DFT results

## cubic Al (space group Fm-3m), relaxed [100] tensile loading at a fixed hydrostatic pressure of 8 GPa, with the pressurized crystal as the stress and strain reference
r2SCAN results
interatomic distance for the most elongated Al–Al neighbor pair under 0% tensile strain: 2.752 Å
interatomic distance for the most elongated Al–Al neighbor pair under 1% tensile strain: 2.762 Å
interatomic distance for the most elongated Al–Al neighbor pair under 2.5% tensile strain: 2.777 Å
interatomic distance for the most elongated Al–Al neighbor pair under 5% tensile strain: 2.803 Å
interatomic distance for the most elongated Al–Al neighbor pair under 7.5% tensile strain: 2.832 Å
interatomic distance for the most elongated Al–Al neighbor pair under 10% tensile strain: 2.862 Å